First-principles data

tetragonal MgCu$_2$In in P4/mmm was studied in vdW-DF-cx, where its near-Fermi-level density of states (DOS, window half-width ≈ 0.2 eV) equals 0.278 states/eV per atom and its average electron speed at the Fermi level equals 10.48 10⁵ m/s. Within DFT-r2SCAN, tetragonal HfRhPtSi in I$\bar{4}$m2 is found to have a near-Fermi-level density of states (DOS, window half-width ≈ 0.2 eV) of 0.584 states/eV per atom, an average electron speed at the Fermi level of 3.622 10⁵ m/s, a free-carrier plasma energy averaged over all directions of 4.147 eV, a mean ρ$_0$ × λ over crystal directions of 13.69 10⁻¹⁶ Ω m² and a ρλ along the c-axis of 13.72 10⁻¹⁶ Ω m².